Fe6BSiGe (#174) was studied in MACE-MPA-0 (machine-learned potential), where its volume equals 10.8 Å³/atom.
AgHg2GaS4 (I-42m) was studied in DFT-LDA, where its volume equals 22.5 Å³/atom.
In7N3As3Sb (Imm2) (-2.4% uniaxial strain along [001]) was studied in PET-OMAD-S (machine-learned potential), where its volume equals 22.5 Å³/atom.
Within r2SCAN meta-GGA, RbO3Br (#160) is found to have a volume of 17.9 Å³/atom.
Within PET-OMAD-S+D3(BJ) (machine-learned potential), TiSi4C5 (I-4) is found to have a volume of 10.7 Å³/atom.
Within PBEsol+D3(BJ), KLi2Bi (#59) is found to have a volume of 25.8 Å³/atom.
YScCS (P-6m2) was studied in DFT (PBEsol), where its volume equals 16.7 Å³/atom.
Within HSE06+D3(BJ), Sr2H4SeS3 (#8) (-1% uniaxial strain along [001]) is found to have a volume of 21.3 Å³/atom.
ordered In0.5Ga0.5Sb0.75As0.25 (#156) was studied in r2SCAN+D4, where its volume equals 30.1 Å³/atom.
TaNb2AsBi2 (#44) was studied in SG4, where its volume equals 20.6 Å³/atom.
Within optB86b-vdW, BSi2As (#122) (+1.5% biaxial strain in the (001) plane) is found to have a volume of 16.8 Å³/atom.
Sr2PtH4 (I4/mmm) (-2% biaxial strain in the (001) plane) was studied in SevenNet-l3i5 (machine-learned potential), where its volume equals 14.5 Å³/atom.